ordered Sn₀.₅Ge₀.₅C₄ [R3m, no. 160] was studied in GFN1-xTB (tight binding), where its elastic tensor component C33 equals 526.0 GPa, its elastic tensor component C44 equals 58.66 GPa, its Hill-averaged Poisson ratio equals 0.318, its polycrystalline longitudinal sound velocity equals 8.747 km/s, its isotropic aggregate VS equals 4.517 km/s and its Debye temperature ΘD from the average sound velocity equals 741.5 K. SnTi₂Pb₃O₉ [P4mm, no. 99] (-1.5% (001) biaxial strain) was studied in DFT (PBEsol), where its strain perpendicular to the (001) plane equals 5.155 %. Within CHGNet 0.3.0 (machine-learned potential), Ag₂Na₃ [P4/mmm, no. 123] (under 4 GPa) is found to have a volume per atom of 22 A^3/atom. Experiment gives unstrained YN (Fm-3m) a band gap of 1.5 eV. rock-salt YN [Fm-3m, no. 225] (uniaxially strained by +0.8% along [110]) was studied in RPBE, where its calculated bandgap equals 0.2 eV. MoSSe [P3m1, no. 156] was studied in MACE-MPA-0+D3(BJ) (machine-learned potential), where its volume per atom equals 19 A^3/atom. Nb₃Hf₅ [Pm, no. 6] (under 10 GPa) was studied in PET-MAD-S 1.6 (machine-learned potential), where its volume per atom equals 19 A^3/atom. Within rigid-ion Morse (force field), ordered Mg₀.₂Zn₀.₈O [R3m, no. 160] is found to have an elastic tensor component C44 of 31.43 GPa. Sn₂Fe₂K₂O₇ [P-1, no. 2] was studied in PBE+U, where its largest local spin magnetic moment μ_spin equals 4.180 μB.